Calculated properties

the gas-phase protolysis RuCl4 + HI → RuCl3I + HCl
functional: ωB97M-V on a saddle from the learned potential OrbMol-v2
remark: not checked against measurements; DFT didn't confirm this saddle; a ground state's spin is unsure
singlet TS electronic energy with respect to the isolated reactants: 51.9 kJ mol⁻¹

the gas-phase ligand exchange CrO2Cl2 + AlH(CH3)2 → CrH(O)2Cl + Al(CH3)2Cl
functional: ωB97M-V on a saddle from the learned potential OrbMol-v2
remark: not checked against measurements; DFT didn't confirm this saddle
saddle-point electronic energy relative to the reactant asymptote on the singlet PES (step 2 of 2): -104.8 kJ mol⁻¹

vapor-phase SiHCl insertion into a bond of SnCl4 producing Sn(SiHCl2)Cl3
functional: PW6B95-D3(BJ) on a saddle from the learned potential OrbMol-v2
remark: not checked against measurements; DFT didn't confirm this saddle
singlet TS electronic energy with respect to the isolated reactants: -30.1 kJ mol⁻¹